With r2SCAN+rVV10, we obtain for a lone Ru adatom on the Bi-alloyed Mo(110) surface, with Bi in 25% of top-layer sites (remark: the added element's arrangement is assumed) a minimum adatom–Mo distance at the TS of the lowest-barrier hop of 2.17 Å, a height above the topmost atom of the clean surface at the saddle point of the lowest-barrier hop of 0.85 Å, a Bader charge at the transition state for the most favourable hop of -0.40 e and an absolute Hirshfeld spin moment of the adatom at the saddle point of the easiest hop of 0.00 μB.